First-principles data

* AsGa in F4̄3m, As-site Si at the As core of the 90° Lomer dislocation, Burgers vector 1/2⟨110⟩, line along ⟨110⟩, glide plane (001), core structure: 5/7 ring, one defect per 16.0 Å of line: r2SCAN (remark: the crystal between the cell's cores is strongly sheared) distance from Si to its nearest atom (in the bulk, charge -1) 2.37 Å, Löwdin charge of Si (in the bulk, charge -1) -0.07 e
* AlSb in F4̄3m, substitutional Si on the Al site at the Sb-core 30° Shockley partial, Burgers vector 1/6⟨112⟩, line along ⟨110⟩, glide plane (111), core structure: glide set, with its core atoms paired along the line, one defect per 17.5 Å of line: r2SCAN distance from Si to its nearest atom (in the bulk, charge +1) 2.63 Å, Löwdin charge of Si (in the bulk, charge +1) 0.06 e